Calculated properties

amorphous Si2N2O with 1.7 NH2, 3.4 OH and 3.4 NH per nm², etch step (*O)SiF3 + HF(g) + HF(g) → *OH + HF(g) + SiF4(g) (HF breaking the last Si-O back bond, with a second HF as the proton's relay; once the site has reacted with 2 HF; the site also has a dative bond to *NH2), at the Si that starts bonded to F at 1.64, F at 1.64, F at 1.67, N at 1.75 and O at 1.77 Å, whose 1.77 Å bond breaks, 1.18 nm² cell; HSE06-D3(BJ)//r²SCAN+rVV10 (remark: not checked against measurements; its edge-sharing tetrahedra may be unusually reactive; one patch of a glass that a learned potential made; one site of one small amorphous model; the reference surface relaxed to a lower form; the surface is metastable, as it has a lower form); energy of reaction for infinitely separated reactants and products: -0.21 eV
Cr at the Mo(001)/TiN(001) coincidence interface, area per solute 0.79 nm², supercell with 8:9 surface cells, rotation angle 45°, in-plane strains in TiN of -0.7% and -0.7%; DFT (r2SCAN) (remark: this method missed its lab check; an idealized interface, with no sites tried inside the TiN); solute-induced change in the work of separation per solute atom in the Rice-Wang model, solute on the TiN side after fracture (negative = embrittling): 2.77 eV; change in ideal work of separation per unit area on solute segregation, solute remaining on the TiN surface: 0.56 J/m2
rearranged form of bare monoclinic ZrO2(001), after replacing 8.4 O per nm² by S, in-plane supercell area: 1.07 nm2; HSE06//r²SCAN+rVV10 (remark: a rebuilt layer, which a real surface needn't reach); change in the vacuum level from the unmodified surface, with potentials aligned deep in the slab: 0.94 eV
Hf-doped rutile GeO2 (P42/mnm) with 6.25% of the Ge sites substituted (2.2×10²¹ cm⁻³), non-SOC calculation, ordered array of neutral impurities, host at its undoped r2SCAN lattice constants; TASK on r²SCAN geometries (remark: not checked against measurements); ratio of doped to pristine conduction band velocity where E_F would lie with one electron per dopant, corrected for the array's zone folding: 0.97; fraction of spectral weight remaining in the unfolded conduction band at the one-electron-per-dopant filling level: 90 %; Hf character of the conduction band at the Fermi level corresponding to one electron per dopant: 1.7 %; projected weight of the undoped conduction band on the atom to be replaced, at the level one electron per dopant would reach: 3.5 %
aluminum nitride, oxygen–titanium complex (O_N–Ti_Al), charge +1, spin 1/2, about Cs symmetry, nucleus: Al with 4 N at 1.88 to 1.89 Å, 3.23 Å from the atom with the most spin; DD-PBE0 on HSE06 geometries (remark: the isotropic part lacks core polarization); a_iso(²⁷Al): 19.0 MHz; ²⁷Al dipolar hyperfine coupling b (A_∥ = a_iso + 2b): 1.41 MHz
Ti-site Ge in amorphous TiSi, site-averaged; PBEsol on r²SCAN geometries (remark: not checked against measurements; a learned potential made the glass); substitution energy with bulk Ge and bulk Ti as reference states: 1.33 eV
amorphous TeO2, reaction Te-O + NH3 → Te-NH2 + H-O of one molecule with one Te-O bond, at one 1.95 Å bond picked for a low transition state, with the attacked Te bonded to 4 O, and the leaving O to 2 Te at an angle of 134° to the bond, with the molecule beside it, before it reacts; r²SCAN+rVV10 (remark: a learned potential made the glass); distance between the attacked Te and the leaving O: 1.98 Å; distance from the molecule-derived N to the attacked Te site: 2.18 Å; r(N_mol···H_transferred): 1.04 Å; distance between the leaving O and the transferred H: 2.34 Å
hexagonal niobium diboride (space group P6/mmm, #191), bismuth dopant on a niobium site; DFT (r2SCAN) (remark: not checked against measurements; the ideal crystal is unstable in this method); solution energy of Bi relative to bulk Bi and bulk Nb: 8.88 eV